DFT results

We ran r²SCAN on CaLaCuS3 (Pnma, orthorhombic) and found that its 5d-projected electron count per La site in the occupied bands is 1.8, its 4f-projected electron count per La site in the occupied bands is 0.2, its occupied La 4f band center relative to the valence band maximum is -1.84 eV, its 3d-projected electron count per Cu site in the occupied bands is 9.7, its occupied Cu 3d band center relative to the valence band maximum is -2.04 eV and its 3p-projected electron count per S site in the occupied bands is 5.0.
When the 151Eu Mössbauer spectrum of LaEu3Si4 (Pmm2, orthorhombic) is calculated with r²SCAN, the mean IS (vs. EuF3) is -7.6 mm/s.
We ran r2SCAN shifted to the HSE06 gap on Sr5(BO3)3F (Pnma, orthorhombic) and found that its lowest photon energy with direct absorption coefficient α_dir ≥ 1 μm⁻¹ is 6.86 eV, its calculated absorption onset relative to the band gap is 0.89 eV, its lowest photon energy with direct absorption coefficient α_dir ≥ 10 μm⁻¹ is 7.26 eV, its optical absorption coefficient for vertical transitions at a wavelength of 589 nm is 0.00 per μm and its η_max of an ideal 0.5 μm thick solar cell (direct transitions only) is 0.0 %.
We ran r²SCAN on Cu2AuSiSe4 (I-42m, tetragonal) and found that its Cu-site V_zz is -0.71 ×10²¹ V/m², its asymmetry parameter η of the Cu EFG tensor is 0.00, its modulus of the copper nuclear quadrupole coupling e²Qq/h is 3.78 MHz, its highest NQR transition frequency for Cu is 1.89 MHz, its Si-site V_zz is -0.29 ×10²¹ V/m² and its asymmetry parameter η of the Si EFG tensor is 0.00.